According to AM05, NbTaAu6S8 (P-4m2, No. 115) has a theoretical band gap of 0.5 eV.

According to HSE, Zr4RuAlC2 (P-6m2) has a theoretical band gap of 0.0 eV.

At the HSE level, Pb2Ge2STe3 (R3m, No. 160) ((0001)-plane biaxial strain: +3.6%, cell clamped out of plane) shows a theoretical band gap of 1.3 eV.

According to r²SCAN, Cu2In (I4/mmm) has a theoretical band gap of 0.0 eV.

According to MS-B86bl, Hg7Se6Te (R3m, No. 160) (at 0.5 gigapascals) has a theoretical band gap of 0.0 eV.

At the r2SCAN0+SOC level, Be4S3O (P-43m, No. 215) shows a theoretical band gap of 4.5 eV.

At the HSE06+D3(BJ) level, Sn2HfS5Se (Cm, No. 8) shows a theoretical band gap of 1.3 eV.

According to DD-PBE0, CaCsH2F (P4/mmm, No. 123) has a theoretical band gap of 5.6 eV.